DFT results

According to PET-MAD-S 1.6+D3(BJ) (machine-learned potential), a two-dimensional crystal of In2Sb2Se3Te3 (space group Cm) (2-layer-thick film) has a cleavage energy Ecl of 0.38 J/m². At the PBE level, a (110)-oriented film of ZrSnS4 (≈8-Å-thick layer, film plane {100} in the underlying cubic frame) shows an E_vac − E_VBM of 6.17 eV. At the TPSS level, the (110) surface of NbAs (space group I41md) (8.5 Å film) shows an E_vac − E_VBM of 3.95 eV. At the r²SCAN level, the (100) surface of Cd2SSe (space group P4/nmm) (10.0 Å film) shows an E_vac − E_VBM of 4.71 eV.